* Si<sub>0.5</sub>Ge<sub>0.5</sub>/Si<sub>0.90625</sub>Ge<sub>0.09375</sub> heterojunction, strained to Si<sub>0.5</sub>Ge<sub>0.5</sub> (001): HSE06 + spin-orbit coupling electron barrier from the first layer into the second -0.368 eV, hole barrier from the first layer into the second 0.219 eV, computed first layer's gap 0.968 eV, computed second layer's gap 0.819 eV
* interface between NbPtSi and AlP (001): r²SCAN interface energy 1.10 J/m²
* Fd-3m TiW(110) [bcc (110)] on Pm-3m NbRh3(110): r²SCAN+rVV10 work of separation 5.12 J/m², shortest distance across 2.33 Å, contact potential 0.30 eV
* In<sub>0.375</sub>Al<sub>0.625</sub>P/AlAs heterojunction, strained to AlAs<sub>0.6875</sub>Sb<sub>0.3125</sub> (001): HSE06 + spin-orbit coupling electron barrier from the first layer into the second 0.094 eV, hole barrier from the first layer into the second -0.173 eV, computed first layer's gap 1.821 eV, computed second layer's gap 1.741 eV
* interface between Lu<sub>3</sub>Sn and SiO<sub>2</sub>: r²SCAN with HSE06 band edges (remark: a learned potential made the glass; doubtful) hole barrier 5.731 eV
* amorphous Sr0.6Si0.4O1.4 on GaN: r²SCAN (remark: a learned potential made the glass) insulator density 3.688 g/cm³, insulator's optical permittivity 2.688
* film of cubic YMg (100) on tetragonal Sr<sub>3</sub>Ti<sub>2</sub>O<sub>7</sub> (001): r²SCAN+rVV10 with HSE06 band edges (remark: this method failed a lab check: a barrier's change between two metals on one substrate) electron barrier 0.04 eV, hole barrier 3.41 eV
* interface between La<sub>3</sub>Sn<sub>7</sub> and GaAs (001): r²SCAN with HSE06 band edges (remark: this method failed its lab check) electron barrier 0.27 eV, hole barrier 0.96 eV
* interface between TaGe<sub>2</sub> and AlP (001): r²SCAN interface energy 1.38 J/m²
* film of cubic TiW (100) [bcc (100)] on rhombohedral GeTe (11-20): r²SCAN+rVV10 with HSE06 band edges (remark: this method failed a lab check: a barrier's change between two metals on one substrate) electron barrier 0.57 eV
* Y2C on Ge(111): r²SCAN with HSE06 band edges (remark: this method failed its lab check) electron barrier 0.47 eV, hole barrier 0.19 eV
* P4/nmm CaHCl(001) on C2/c SrAl4O7(110): r²SCAN+rVV10 with HSE06 band edges valence offset (film less substrate) 0.62 eV, conduction offset (film less substrate) -0.05 eV
* film of orthorhombic GeS (100) on orthorhombic LiC (011): r²SCAN+rVV10 work of separation 0.36 J/m², shortest distance across 2.18 Å, interface dipole 1.01 eV
* interface between Er<sub>5</sub>Si<sub>3</sub> and Si (001), with Cl segregated at the interface: r²SCAN with HSE06 band edges (remark: this method failed its lab check; 4f levels left out) electron barrier 0.19 eV, hole barrier 0.93 eV
* film of rhombohedral InF<sub>3</sub> (0001) on orthorhombic SrCaSn (001): r²SCAN+rVV10 work of separation 2.21 J/m², shortest distance across 2.21 Å, interface dipole 2.32 eV
* interface between Ni<sub>2</sub>Si and ZnO (0001): r²SCAN with HSE06 band edges (remark: this method failed its lab check) electron barrier -0.87 eV, hole barrier 3.37 eV
* interface between Zr<sub>3</sub>Cu<sub>4</sub>Si<sub>2</sub> and AlN (0001): r²SCAN with HSE06 band edges (remark: this method failed its lab check) electron barrier 2.24 eV, hole barrier 3.36 eV
* ScW on amorphous ZrO2: r²SCAN (remark: a learned potential made the glass) work function of the parted electrode 3.217 eV, unrelaxed work of separation 4.125 J/m²
* film of cubic BeSe (110) on cubic ZnS (110): r²SCAN+rVV10 work of separation 1.44 J/m², shortest distance across 2.09 Å, interface dipole 0.18 eV
* orthorhombic GeAsSe (001)/orthorhombic Si<sub>2</sub>CN<sub>4</sub> (100) interface: r²SCAN+rVV10 with HSE06 band edges valence offset (film less substrate) 1.35 eV, conduction offset (film less substrate) -2.14 eV
* Pca21 HfO2(110) on P21/m HfS3(001): r²SCAN+rVV10 with HSE06 band edges valence offset (film less substrate) -0.02 eV, conduction offset (film less substrate) 4.08 eV
* interface between crystalline MoZrC<sub>2</sub> and Al<sub>2</sub>O<sub>3</sub>: r²SCAN (remark: a learned potential made the glass; this method failed its lab check) effective work function 3.816 eV
* cubic ZnS (110)/cubic Si (110) interface: r²SCAN+rVV10 with dielectric-dependent hybrid r²SCAN band edges (remark: this method missed its lab check) conduction offset (film less substrate) 0.91 eV
* film of cubic C (110) on cubic BP (110): r²SCAN+rVV10 shortest distance across 1.61 Å
* VPd2 on Si(111): r²SCAN interface energy -1.46 J/m²
* cubic AlP (110)/tetragonal Ga<sub>2</sub>AsP (100) [zincblende (110)] interface, lattice match 3: HSE06 (remark: this method missed its lab check) valence offset (film less substrate) -0.91 eV, conduction offset (film less substrate) -0.41 eV
* Pnma LaInO3(100) on P63/mmc LaSeF(10-12): r²SCAN+rVV10 work of separation 1.62 J/m², shortest distance across 2.21 Å, interface dipole 0.19 eV
* interface between Ni<sub>3</sub>Si and InAlAs<sub>2</sub> (110): r²SCAN interface energy 1.07 J/m²
* interface between crystalline Zr<sub>3</sub>Nb and Al<sub>2</sub>O<sub>3</sub>, with 2 interfacial O atoms per nm²: r²SCAN (remark: a learned potential made the glass; this method failed its lab check) effective work function 3.934 eV
* C2/m Ni3Sn4(100) on P63/mmc MnAs(10-10): r²SCAN+rVV10 work of separation 1.59 J/m², shortest distance across 2.28 Å, contact potential -0.38 eV
* interface between ScIn<sub>3</sub> and ZnO (000-1): r²SCAN interface energy -2.85 J/m²
* P42/mnm ZnF2(100) on F-43m BP(110): r²SCAN+rVV10 with HSE06 band edges valence offset (film less substrate) -4.47 eV, conduction offset (film less substrate) -0.27 eV